Computed values

| Compound | Space group | Functional | Energy of formation [eV/atom] | measured |
|---|---|---|---|---|
| BiBa2Cl | R-3m | r2SCAN+rVV10 | -1.84 | - |
| SnZn2S4 | I-42m | r²SCAN | -0.73 | - |
| chalcopyrite AlCuS2 | - | r²SCAN | -0.97 | - |
| vacancy-ordered double perovskite TiK2Cl6 | - | r2SCAN+rVV10 | -2.15 | formation enthalpy = -1747 kJ/mol |
| Cu2SrGe2 | I4/mmm | r²SCAN | -0.40 | - |
| Sn2Cu2Ca | I4/mmm | r²SCAN | -0.30 | - |
| Sr2SbI | R-3m | r2SCAN+rVV10 | -1.58 | - |
| LaRh5Si2 | Immm | r²SCAN | -0.84 | - |